gaseous Ti(SiMe3)(OMe)3, name: trimethoxo(trimethylsilyl)titanium / ωB97X-D3(BJ) / Hirshfeld partial charge on titanium 0.50 e / Hirshfeld charge on the trimethylsilyl ligand -0.04 e / net Hirshfeld charge per methoxo group -0.15 e
gaseous Ti(OMe)3(OSiMe3), name: trimethoxo(trimethylsiloxo)titanium / ωB97X-D3(BJ) / Hirshfeld partial charge on titanium 0.68 e / net Hirshfeld charge per methoxo group -0.16 e / Hirshfeld q(OSiMe3) -0.21 e